crystal  system  functional  remark  mean length of the Si-O bonds to the surface [Å]  mean Bader charge of a molecule's largest adsorbed fragment [e]  change in the cell's dipole moment from the uninhibited surface (positive if its positive end points outward) [e Å]
amorphous HfO₂ with 6.7×10¹⁴ OH/cm²  full inhibitor layer of (tert-butyl)(dimethylamino)dimethylsilane (bound by SiMe2(tBu)(NMe2) + H* → SiC6H15* + C2H7N), supercell area 1.19 nm², surface density 1.7 molecules per nm²  r²SCAN+rVV10  one patch of a glass that a learned potential made; this layer may not form  1.65  0.83  0.00